HSE06 at r2SCAN's lattice run on bixbyite indium oxide [Ia-3], aluminum replacing indium adjacent to carbon replacing oxygen, C1-symmetric defect with net charge +2 (remark: the structure may be metastable in r2SCAN) finished: mean C–O distance (defect C to 2 O neighbours) = 1.276 angstrom, mean Al–O distance (defect Al to 3 O neighbours) = 1.780 angstrom
r2SCAN ΔSCF on r2SCAN+rVV10 geometries run on gaseous thiophene, S atom (bonded to 2 C), free gas-phase molecule finished: S 2p3/2 binding energy (referenced to the vacuum level, calibrated to one measured line) = 169.84 eV, ΔBE(S 2p3/2) vs. gas-phase H2S (reference S bonded to 2 H) = -0.36 eV, S 2p3/2 CLS in the initial-state approximation, relative to S bonded to 2 H in an isolated H2S molecule = 0.57 eV, final-state relaxation contribution to the S 2p3/2 chemical shift from sulfur bonded to 2 hydrogen atoms in the free H2S molecule = -0.93 eV
DFT (LDA) run on polar orthorhombic ZrO2 (space group 29) with cation-site Gd at 6.25% and compensating O vacancies on 1.56% of the O sublattice, cell and ions relaxed to zero stress, single Zr30Gd2O63 SQS cell (remark: not checked against measurements) finished: average high-frequency dielectric constant ε∞ = 5.41
r2SCAN+rVV10 run on SrTiO3 crystallized in a perovskite lattice, Cm phase, (110) film biaxially strained by -0.5%, pseudocubic setting with a ≤ b (remark: this method missed its lab check; functionals disagree on whether it's polar; the cell is polar, so this may be a frozen ferroelectric's response; its symmetry isn't settled; r2SCAN+rVV10 missed a lab check of how strain shifts anatase's soft mode; omits the quantum motion that keeps real SrTiO3 non-polar) finished: ω_soft (E ∥ a) = 26 cm⁻¹, wavenumber of the soft transverse optical phonon polarised along b = 26 cm⁻¹, frequency of the soft mode polarized along c = 57 cm⁻¹, proportion of the ionic dielectric response along a arising from the soft phonon = 0.50, soft-mode fraction of the ionic dielectric constant along b = 0.42, c-axis soft-mode contribution normalized to the c-axis ionic dielectric constant = 0.98
r2SCAN+rVV10 run on clean α-Al2O3(0001), etch step (*Cl)2(*O)3AlCl → the surface without it + AlCl3(g) (AlCl3 leaving; once the site has reacted with 3 HCl), 1.37 nm^2 surface supercell (remark: not checked against measurements) finished: energy change of reaction through to fully separated products = 5.92 eV
DFT-HSE06 run on 4H-silicon carbide, nitrogen interstitial defect, 4H polytype, charge +2, spin 1/2, about Cs symmetry, nucleus: C with 4 Si at 1.84 to 1.90 Å, 2.73 Å from the atom with the most spin, mean of 2 alike finished: smallest-magnitude principal value of the ¹³C hyperfine tensor = 4.99 MHz, intermediate-magnitude principal value of the ¹³C hyperfine tensor = 5.15 MHz, largest-magnitude principal component of the carbon-13 HFC tensor = 13.9 MHz, core-polarization correction to the ¹³C Fermi-contact hyperfine coupling = -2.72 MHz
DFT-r2SCAN run on Co at the Ir(111)/3C-SiC(111) coincidence interface with Si-terminated SiC, solute coverage 1 atom per 0.77 nm², 4:3 coincidence cell, 30° rotation, SiC strained 1.9% and 1.9% (remark: not checked against measurements; an idealized interface, with no sites tried inside the SiC; the conductor would break within itself first) finished: free-surface segregation energy of a solute from a substitutional site in bulk Ir to the Ir fracture surface (negative if bound) = -0.32 eV
LAK on r2SCAN geometries run on amorphous In-Ga-Zn-O (In:Ga:Zn = 2:1:1), O atom (bonded to 3 In and 1 Zn; 3.14 Å from the defect) at an O vacancy (charge +2; the missing O was bonded to 3 In and 1 Zn; nearest metals In at 2.4 Å, Zn at 2.5 Å, In at 2.6 Å, In at 2.6 Å and In at 3.4 Å) (remark: such values missed their lab check; a learned potential made the glass) finished: ¹⁷O quadrupole coupling constant (C_Q) = -2.48 MHz
DFT-r2SCAN run on wurtzite AlN with 33.3% La on the cation sublattice, (0001)-oriented film at +1% biaxial strain, single Al32La16N48 special quasirandom structure, monodomain (remark: not checked against measurements) finished: elastic constant C11 = 189 GPa, elastic constant C12 = 104 GPa, elastic constant C13 = 98 GPa, elastic constant C33 = 229 GPa, elastic constant C44 = 47 GPa
DFT-r2SCAN run on O vacancy in low-density a-InGaZnO4 (density 5.24 g/cm³), O–(1 In, 3 Zn) sites, mean value (remark: a learned potential made the glass; not checked against measurements) finished: ΔE relative to the O-site average, q = +2 = -0.11 eV
r2SCAN on PBEsol geometries run on tungsten disilicide [I4/mmm], Ge randomly substituted for Si, c = 12.2/100 per lattice site, or 18% relative to Si sites only finished: approximate relative contribution of tungsten to the PDOS at EF = 82 %, approximate relative contribution of silicon to the PDOS at EF = 13 %, approximate relative contribution of germanium to the PDOS at EF = 5 %
DFT-r2SCAN run on HZO [Pc], silicon replacing hafnium adjacent to a hydrogen interstitial defect, polar orthorhombic phase, Hf and Zr in alternate (001) planes, charge +1, C1 symmetry, local vibrational mode: the highest of 2, mainly a stretch of O-H (remark: the structure may be metastable in r2SCAN) finished: change in harmonic wavenumber upon deuteration at the defect's H site = -959.7 cm⁻¹, harmonic frequency ratio r = ω(H)/ω(D) for deuterium substitution of the defect's hydrogen = 1.375, harmonic isotopic shift on replacing ¹⁶O with ¹⁸O at a site 0.98 Å from the defect's H = -10.9 cm⁻¹
harmonic transition-state theory on rev-vdW-DF2 run on surface reaction Al(CH3CH(CH2)CH3)2(acac)(ads) → Al(CH3CH(CH2)CH3)2(ads) + acac(ads) on Al/Ni-terminated NiAl(110), acac: acetylacetonate (remark: this method missed its lab check on barriers; only an estimate, as no saddle converged) finished: lg(k_fwd/s⁻¹) at 200 °C = 3.6, lg(k_fwd/s⁻¹) at 300 °C = 5.6, lg(k_fwd/s⁻¹) at 400 °C = 7.0, log10 kb (s⁻¹ per site, unit coverages) at 300 °C = 4.7, log10 of the reactive sticking probability at 300 °C = -5.3
r2SCAN+rVV10 run on isolated slab with 8 metal-atom layers built from bulk ferroelectric Pca21 ZrO2 in the (101) orientation, Ps along c, 1×2 surface mesh, O²⁻ added to and removed from the positive and negative faces respectively, 1 each per 74 Å² cell (remark: not checked against measurements; the k-mesh can miss a band edge) finished: electron affinity (EA) based on the bulk conduction band edge, on the face with positive polarisation charge = 2.45 eV, electron affinity (EA) based on the bulk conduction band edge, on the face with negative polarisation charge = 2.05 eV
r2SCAN+rVV10 run on clean Cu(111) surface, full inhibitor layer of acetylacetone (enol) (bound by Hacac → C5H7O2* + ½ H2), supercell area 1.48 nm², surface density 2.7 molecules per nm² finished: maximum opening diameter after the weakest-bound molecule is lost = 4.9 angstrom, fraction of the surface shadowed by the molecules' van der Waals spheres = 0.86, largest opening diameter = 1.4 angstrom, mean molecular height above the surface, measured to the topmost atom = 4.5 angstrom
DFT-PBEsol run on polar orthorhombic (Pca21) ZrO2 with In on 6.25% of the cation sites and Ta on 6.25% of the cation sites, stress-free, one quasi-random Zr28In2Ta2O64 cell, single domain, axis 1 the long one and 3 along the polarization as counted from fluorite (remark: not checked against measurements) finished: elastic constant C11 = 344 GPa, elastic constant C22 = 368 GPa, elastic constant C33 = 357 GPa, elastic constant C23 = 125 GPa, elastic constant C13 = 104 GPa, elastic constant C12 = 139 GPa
PBEsol ΔSCF on HSE06 geometries run on all-amorphous HfO2-on-SiO2 stack, Si atom (bonded to 3 O at 1.54 to 1.56 Å; 2.2 Å from the defect's centre; 3.6 Å into the amorphous SiO2 from the interface) at an O vacancy (charge +2; 3.1 Å into the amorphous SiO2 from the interface) in a stack (remark: atoms' shifts narrowly missed their lab check; one small model of the interface; includes a wider rearrangement of the stack; a final state kept from drawing electrons into an empty level; the frozen core made Si's shifts 12% too large in test molecules) finished: Si 2p binding energy shift arising from final-state effects, relative to the average line inside the amorphous SiO2 in the absence of the defect = -0.18 eV
transition-state theory on optB88-vdW//r2SCAN+rVV10 run on pristine (100) surface of TiN, reaction RuCp2 → C10H9Ru* + H* (by C-H scission, on the surface's metal atoms; RuCp2 = bis(cyclopentadienyl)ruthenium) at a full inhibitor layer of aniline (bound by aniline → C6H6N* + ½ H2; 4.5 per nm²), less one molecule per cell,, surface cell area 1.78 nm², p = 10 Pa (remark: not checked against measurements; an unconfirmed saddle; other bonds change too; with estimated vibrations) finished: log10 of the back-reaction rate constant in s⁻¹ at 250 °C = 10.7
LC-ωPBE-D3(BJ)/SMD//B3LYP-D4 run on Si-Si bond-breaking attack of OH⁻(aq) on the SiH2(OH)-SiH2SiH3 cluster model of silicon, associative pathway, 3 additional explicit waters, etchant concentration 1 mol/L (remark: this method missed its lab check; in ωB97M-V/SMD it lies below a neighboring minimum, so is no barrier from that side) finished: Gibbs free energy ΔG at 25 °C of the second transition state, in which the Si–Si bond breaks, referenced to infinitely separated reactants = 31.8 kJ/mol
DFT-PBEsol run on MgIn3 [Pm-3m] finished: cell parameter a = 4.5727 angstrom [lab value: a = 4.6 Å (L1_2 (AuCu3 type))]
DFT-r2SCAN run on Σ33(714)[11-2] symmetric tilt GB in bcc Mo finished: radius of the largest interstitial hole, to the nearest nucleus = 2.18 angstrom
scalar-relativistic r2SCAN run on an isolated pair of neutral Cl and Ru atoms, lowest electronic state found, relative to the separate atoms (remark: not checked against measurements) finished: pair interaction energy at an interatomic distance of 0.6 Å = 779.1 eV, pair interaction energy at an interatomic distance of 0.7 Å = 473.1 eV, pair interaction energy at an interatomic distance of 0.8 Å = 290.0 eV, pair interaction energy at an interatomic distance of 0.9 Å = 174.2 eV, pair interaction energy at an interatomic distance of 1 Å = 105.6 eV, pair interaction energy at an interatomic distance of 1.1 Å = 64.79 eV
DD-RSH-CAM run on HfO2 [Pca21], Ba on Hf's site finished: acceptor ionization energy (-/0) = 1.76 eV, trap depth Ec − Et (-/0) = 5.34 eV, trap level Et − Ev (2-/-) = 2.22 eV, trap depth Ec − Et (2-/-) = 4.88 eV
HSE06 ΔSCF on r2SCAN+rVV10 geometries run on silanol-terminated SiO2 (α-cristobalite, (101) face) with 4.9 single ≡Si–OH sites per nm², C atom (in C3H9OSi; bonded to 3 H and O) of the adsorbed product of the step O-SiMe3* + H2O2 → O-SiMe2(OMe)* + H2O (earlier: SiMe3(NMe2) binds at O-H and loses NMe2 as HNMe2), adsorption density 0.61 nm⁻² (remark: not checked against measurements; the product may have lower forms) finished: EB(C 1s) − EB(C 1s of C bonded to 3 H and one Si in SiMe3(NMe2) gas) = 2.53 eV
DFT-HSE06 run on interstitial O in amorphous In-Zn oxide (In:Zn = 1:2), at a site where it rests at charge 0 as a peroxide ion, with O bonded to Zn at 1.97 Å, Zn at 2.08 Å, and O bonded to In at 2.13 Å, In at 2.23 Å, Zn at 2.42 Å, Fermi level at the conduction band minimum, against ½O2 (remark: a learned potential made the glass; not checked against measurements, and a related check on crystals missed; a single hole may be bound too weakly; one site in one model) finished: charged-state formation energy (q = -1) = 0.95 eV
DFT-HSE06 run on interstitial H atom in the vicinity of the a-Al2O3/a-InGa3Zn2O8 interface, 0.6 Å inside a-InGa3Zn2O8 from interface 1, coordinated by 1 O (q = +1) or by 1 Ga and 1 Zn (q = -1), EF = EV of a-InGa3Zn2O8, H2 molecule reference (remark: one site in one model; not checked against measurements) finished: ΔHf (q = +1) = -3.79 eV
r2SCAN + defect scattering theory run on nickel disilicide [Fm-3m], phosphorus interstitial defect (remark: not checked against measurements; the real crystal may never be dilute in its defects) finished: dρ_0/dc (c → 0) = 19.8 μΩ cm per at.%
DFT (LDA) run on LaScO3 crystallized in a perovskite lattice, (111) epitaxial film at a biaxial misfit strain of 0%, P21/c phase, pseudocubic axes chosen so that a ≤ b ≤ c (remark: not checked against measurements; functionals give different space groups) finished: a-axis lattice constant = 3.974 angstrom, unit-cell edge length b = 4.009 angstrom, c-axis lattice constant = 4.009 angstrom, formula unit volume Vfu = 63.87 Å³, mean metal–anion–metal bridging angle between octahedra = 148.4 °, maximum angular distortion of the unit cell from 90° = 0.5 °
PBEsol + Boltzmann transport with a constant mean free path run on Heusler Rh2CuSn, cell and coordinates from the r²SCAN meta-GGA (remark: the same calculation in r2SCAN missed its lab check) finished: apparent carrier density 1/(e·abs(⟨RH⟩)) at 295 K = 1.46 ×10²² cm⁻³, Hall mobility per nm of mean free path at 295 K = 3.15 cm² V⁻¹ s⁻¹
r2SCAN+rVV10 run on OSG network (SiCOH) of composition Si30C10O55H30 with a third as many CH3 groups as silicon atoms, reaction Si-O + NH3 → Si-NH2 + H-O of one molecule with one Si-O bond, at one 1.63 Å bond in a bridge with Si–O–Si angle 151°, chosen for an energetically low product, nearest neighbours 3 O and 1 C for the attacked Si and 2 Si for the leaving O (remark: the glass is a bond-switching model) finished: ZPE correction to the energy of the unreacted molecule next to the bond (relative to the free gas and bare glass) = 0.08 eV, change in zero-point energy from the isolated gas molecule and empty glass to the transition state = 0.05 eV, ZPE(products) − ZPE(free reactant molecule) − ZPE(empty glass) = 0.09 eV
r2SCAN ΔSCF run on wurtzite GaN [P63mc], Sn on Ga's site next to interstitial N, charge 0, atom: N with 1 N at 1.57 Å, 2 Ga at 1.83 to 2.00 Å and 1 Sn at 2.08 Å, part of the defect (remark: such values missed their lab check) finished: binding-energy shift of the N 1s photoemission peak from its position in the defect-free material = -0.35 eV, initial-state term of ΔEB(N 1s) (defective minus perfect crystal) = -0.47 eV, ΔEB(N 1s) due to final-state effects (vs. the pristine host) = 0.12 eV
transition-state theory on ωB97M-V//PBE0-D3(BJ) run on gas-phase reaction SnH3(iBu) → SnH2 + isobutane (remark: not checked against measurements) finished: base-10 logarithm of the high-pressure limiting rate constant (in s⁻¹) at 200 °C = -12.7, base-10 logarithm of the high-pressure limiting rate constant (in s⁻¹) at 300 °C = -8.2, base-10 logarithm of the high-pressure limiting rate constant (in s⁻¹) at 400 °C = -4.9